{"formula": "adsorbate-free Cu(100)", "case": "surface Cu atom (bonded to 8 Cu; level with the surface's top heavy atom; one of 16 alike)", "xc": "r2SCAN ΔSCF on r2SCAN+rVV10 geometries", "BE(Cu 2p3/2) relative to the Fermi edge with single-line experimental calibration [eV]": 932.43, "ΔEB(Cu 2p3/2) relative to the substrate line [eV]": -0.37, "initial-state contribution to the Cu 2p3/2 core-level shift relative to the substrate peak [eV]": -0.64, "final-state component of the Cu 2p3/2 CLS (referenced to the substrate line) [eV]": 0.27}
{"formula": "amorphous multicomponent oxide with In, Ga and Zn cations in a mole ratio of 5:1:6", "case": "H atom (of a hydroxyl; nearest O at 0.972 and 2.39 Å; its O has Zn at 2.12 Å (which has 4 O), Zn at 2.18 Å (4 O), In at 2.22 Å (5 O)) at interstitial H (charge +1; as a hydroxyl; nearest metals Zn at 2.5 Å, Zn at 2.6 Å, In at 2.7 Å, In at 3.0 Å and Zn at 3.3 Å)", "xc": "HSE06 on r2SCAN geometries", "remark": "such values missed their lab check, which had only other elements; a learned potential made the glass", "nuclear quadrupole coupling constant C_Q of ²H [MHz]": 0.288, "electric-field-gradient (EFG) asymmetry η": 0.01}
{"formula": "amorphous multicomponent oxide with In, Ga and Zn cations in a mole ratio of 2:3:1", "case": "Ga atom (neighbours O at 1.79, 1.80, 1.87 and 1.91 Å; nearest metal Zn at 2.93 Å; 2.42 Å from the defect) at interstitial H (charge +1; as a hydroxyl; nearest metals Ga at 2.4 Å, Ga at 2.5 Å, Ga at 2.8 Å, Ga at 2.8 Å and In at 3.2 Å)", "xc": "LAK ΔSCF on r2SCAN geometries", "remark": "not checked against measurements; a learned potential made the glass; without the cell's charged background, about 0.2 eV higher per unit of positive charge", "gallium 2p core-level binding energy minus its mean value in the film without defects [eV]": 0.44}
{"formula": "the gas-phase dissociative electron attachment e⁻ + InClBr2 → InClBr + Br⁻", "xc": "CCSD(T)//ωB97X-D3(BJ)", "remark": "not checked against measurements", "thermodynamic energy threshold E_thr at 0 K [eV]": -0.10}
{"formula": "the gas-phase oxidative addition Co(CO)3 + H2 → CoH2(CO)3", "xc": "ωB97X-D3(BJ)", "remark": "a species has a lower, rearranged form; the path may end in a higher isomer of the product", "reaction entropy change ΔS at 298 K and a pressure of 1 bar [J/(mol K)]": -114.5, "ZPE contribution to the enthalpy of reaction [kJ mol⁻¹]": 13.1}
{"formula": "gas-phase electron-impact dissociative ionization e + SiFCl → SiF⁺ + Cl + 2e", "xc": "PBE0-D3(BJ)//ωB97X-D3(BJ)", "remark": "not checked against measurements", "thermodynamic energy threshold E_thr at 0 K [eV]": 12.12}
{"formula": "α-quartz SiO2", "sg": "P3_221, No. 154", "case": "C at an interstitial site (C_{i}), q = +2", "xc": "r²SCAN", "remark": "such values missed their lab check; metastable, as the same atoms form a lower defect; the frozen core may make Si's shifts 10 to 20% too large", "initial-state Si 2p core-level binding energy shift relative to the pristine crystal for an atom 0.9 Å from the defect center [eV]": 3.11, "initial-state ΔEB(Si 2p), defective minus perfect crystal, for a single atom 3.1 Å from the defect centre (lower signed value of 2 site types there) [eV]": 2.25, "Si 2p BE shift vs. defect-free bulk in the initial-state approximation (single atom 3.1 Å from the defect centre, higher-valued of 2 environments at this distance) [eV]": 2.62, "initial-state Si 2p core-level binding energy shift relative to the pristine crystal for an atom 3.3 Å from the defect center [eV]": 1.65, "initial-state Si 2p core-level binding energy shift relative to the pristine crystal for an atom 3.5 Å from the defect center [eV]": 2.11, "initial-state Si 2p core-level binding energy shift relative to the pristine crystal for an atom 3.9 Å from the defect center [eV]": 2.33}
{"formula": "aqueous conversion of [In(C3H6NO2)(H2O)4]²⁺ (octahedral, singlet, ligand bound by 1 amine N and 1 carboxyl O) to [In(C3H7NO2)(OH)(H2O)5]²⁺ (pentagonal bipyramidal, singlet, ligand bound by 1 carboxyl O, protonated at amine N)", "case": "balanced by liquid water; ligand, in any protonation state: L-alaninate", "xc": "r2SCAN-D4/SMD//B3LYP-D4 with no outer waters", "remark": "not checked against measurements", "standard-state Gibbs free energy change (25 °C) [kJ mol⁻¹]": 15.4}